| Crystal | System | Theory | Remark | Result |
|---|---|---|---|---|
| a-Si0.79Y0.08Sr0.07Al0.06O1.86 | - | HSE06 | a learned potential made the glass | theoretical band gap including tail states 5.613 eV |
| amorphous Y56Hf27Al12Ta5 oxide | - | r²SCAN | a learned potential made the glass | static dielectric constant ε_0 18.058 |
| amorphous Sb36Te38Se26 | - | r2SCAN with HSE06's shift | a learned potential made the glass | index of refraction (n) for 1550 nm light 4.371 |
| a-Sn0.54In0.46O1.77 | - | r²SCAN | a learned potential made the glass | static dielectric constant ε_0 16.011 |
| a-O0.6364La0.1818Si0.1818 | point defect Ni_Si | HSE06 | this method missed its lab check; a learned potential made the glass; often inside a band | standard deviation of the site distribution of vertical levels for the -2 to -3 transition, referenced to the valence band top 0.30 eV |
| a-SiZrCaYOxNy (Si:Zr:Ca:Y = 53:23:18:6, O:N = 83:17) | - | r2SCAN with HSE06's shift | a learned potential made the glass | theoretical E_g (Tauc) 4.474 eV; index of refraction (n) for 633 nm light 1.845 |
| a-B–N–H (43 at.% B, 27 at.% N and 30 at.% H, density 2.489 g/cm³) | - | r2SCAN+rVV10 | a learned potential made the glass | Young's modulus of elasticity 338.992 GPa; mean coordination number 4.194; average nearest-neighbor bond length 1.600 Å; formation energy -0.419 eV per atom; p 15.811 GPa |
| a-Al0.4286O0.4286N0.1429 | point defect P_Al, avg. over sites | HSE06 | this method missed its lab check in oxides; a learned potential made the glass | vertical transition level (-1 → 0) relative to the valence band maximum 2.18 eV; E_c − E_vert(-1→0) 2.39 eV |
| a-O0.6In0.4 | - | r2SCAN+rVV10 | a learned potential made the glass | high-frequency dielectric constant 4.54; static dielectric constant ε_0 16.8 |
| a-Hf0.9La0.1O1.95 | - | r2SCAN+rVV10 | a learned potential made the glass; this method failed its lab check; its conductivities tend to be low | κ_AF(600 K) 0.971 W m⁻¹ K⁻¹ |
| amorphous Ga2O3 | interstitial Cu, mean over sites | HSE06 | this method missed its lab check; a learned potential made the glass | vertical transition level (+2 → +1) relative to the valence band maximum 3.58 eV; E_c − E_vert(+2→+1) 0.17 eV; vertical transition level (+1 → +2) relative to the valence band maximum 0.51 eV; E_c − E_vert(+1→+2) 3.24 eV; vertical transition level (-1 → 0) relative to the valence band maximum 2.00 eV; E_c − E_vert(-1→0) 1.76 eV |
| a-SiOxNy (O:N = 89:11) | - | r2SCAN+rVV10 | a learned potential made the glass; the cells have voids | high-frequency dielectric constant 2.34; static dielectric constant ε_0 4.29 |
| a-Al0.56Lu0.33Si0.11O1.555 | - | r2SCAN+rVV10 | a learned potential made the glass | Cahill-Pohl minimum thermal conductivity at 300 K 1.0 W m⁻¹ K⁻¹; high-temperature k_min from the Cahill model 1.2 W m⁻¹ K⁻¹; longitudinal sound speed c_L 5.45 km s⁻¹; transverse sound velocity 2.99 km s⁻¹ |
| a-Ti0.74Ba0.26O1.74 | - | r2SCAN+rVV10 | a learned potential made the glass | high-frequency dielectric constant 4.49; static dielectric constant ε_0 22.9 |
| a-Si0.29Sn0.29In0.26Zn0.16O1.71 | - | r2SCAN+rVV10 | a learned potential made the glass | high-frequency dielectric constant 3.58; static dielectric constant ε_0 11.6 |
| a-Ge25Sb18Se57 | - | r2SCAN+rVV10 | a learned potential made the glass | c_v (harmonic, 100 K) 0.211 J/g·K; c_v (harmonic, 150 K) 0.248 J/g·K; c_v (harmonic, 200 K) 0.266 J/g·K; c_v (harmonic, 250 K) 0.275 J/g·K; c_v (harmonic, 300 K) 0.280 J/g·K; c_v (harmonic, 400 K) 0.286 J/g·K |
| amorphous Ge24Sb19Se44S13 | - | r2SCAN with HSE06's shift | a learned potential made the glass; this method failed a lab check: Tauc gap, between like materials | theoretical E_g (Tauc) 1.337 eV |
| a-Ge0.4Se0.4Te0.2 | - | r²SCAN | a learned potential made the glass | static dielectric constant ε_0 17.128 |
| amorphous C61B24N15 at 3.048 g/cm³ | - | r2SCAN+rVV10 | a learned potential made the glass; the glass is under strong stress | c_v (harmonic, 500 K) 1.28 J/g·K; c_v (harmonic, 600 K) 1.46 J/g·K |
| a-Hf0.66Zr0.26La0.08O1.96 | - | r2SCAN with HSE06's shift | a learned potential made the glass | theoretical E_g (Tauc) 5.388 eV; index of refraction (n) for 633 nm light 2.103 |
| a-AlMgOxNy (Al:Mg = 90:10, O:N = 50:50) | - | r2SCAN+rVV10 | a learned potential made the glass | average Z*(Al) 2.59 e; average Z*(Mg) 2.04 e; average Z*(N) -2.32 e; average Z*(O) -2.05 e |
| a-Zn0.46In0.34Zr0.2O1.37 | - | r²SCAN | a learned potential made the glass | static dielectric constant ε_0 16.768 |
| a-O0.6La0.4 | point defect In_La | HSE06 | this method missed its lab check; a learned potential made the glass | standard deviation of the site distribution of vertical levels for the +1 to 0 transition, referenced to the valence band top 0.42 eV; standard deviation of the site distribution of vertical levels for the -1 to 0 transition, referenced to the valence band top 0.30 eV; standard deviation of the site distribution of vertical levels for the -1 to -2 transition, referenced to the valence band top 0.15 eV; standard deviation of the site distribution of vertical levels for the -2 to -1 transition, referenced to the valence band top 0.21 eV |
| amorphous Sb25Ag5Se50Te20 | - | r2SCAN+rVV10 | a learned potential made the glass; this method failed its lab check; its conductivities tend to be low | κ_AF at 300 K 0.163 W m⁻¹ K⁻¹; thermal diffusivity at 300 K 0.124 mm²/s |
| a-HfAlOxNy (Hf:Al = 93:7, O:N = 50:50) | - | r2SCAN+rVV10 | a learned potential made the glass | specific mass 9.76 g/cm3 |
| a-In0.46Sn0.28Zn0.18Ga0.08O1.55 | - | r²SCAN | a learned potential made the glass | static dielectric constant ε_0 14.814 |
| a-Hf0.6Ba0.35Sc0.05O1.625 | - | r2SCAN+rVV10 | a learned potential made the glass | c_v (harmonic, 500 K) 0.326 J/g·K; c_v (harmonic, 600 K) 0.335 J/g·K |
| amorphous Si61Y39 oxide | - | r2SCAN+rVV10 | a learned potential made the glass | specific mass 3.54 g/cm3 |
| a-Zr0.77Al0.23O1.885 | - | r2SCAN with HSE06's shift | a learned potential made the glass | theoretical E_g (Tauc) 5.222 eV; index of refraction (n) for 633 nm light 2.106 |
| amorphous In15Se77Te8 | - | r2SCAN+rVV10 | a learned potential made the glass; this method failed its lab check; its conductivities tend to be low | κ_AF(600 K) 0.145 W m⁻¹ K⁻¹ |
| a-Ge47S32Se21 | - | r2SCAN+rVV10 | a learned potential made the glass; this method failed its lab check; its conductivities tend to be low | κ_AF(100 K) 0.181 W m⁻¹ K⁻¹; κ_AF(150 K) 0.198 W m⁻¹ K⁻¹; κ_AF(200 K) 0.206 W m⁻¹ K⁻¹; κ_AF(250 K) 0.211 W m⁻¹ K⁻¹; κ_AF(400 K) 0.216 W m⁻¹ K⁻¹; κ_AF(500 K) 0.217 W m⁻¹ K⁻¹ |
| a-Sn0.67Zn0.26W0.07O1.81 | - | r2SCAN+rVV10 | a learned potential made the glass; this method failed its lab check; its conductivities tend to be low | κ_AF at 300 K 0.750 W m⁻¹ K⁻¹; thermal diffusivity at 300 K 0.307 mm²/s |